Compound  System  Functional  QTAIM atomic charge of Hf in the ground state [e]  Shift in the QTAIM atomic charge of Hf from its value in the defect-free crystal [e]
monoclinic HfO₂  Hfᵢ, charge +4, atom: Hf with 7 O at 1.96 to 2.36 Å and 1 Hf at 2.67 Å, bonded to the defect's own Hf  r2SCAN meta-GGA  2.54  -0.11